Within PET-OMat-S+D3(BJ) (machine-learned potential), InGa5BSb7 in R3m is found to have a formation energy of 0.1 eV atom⁻¹.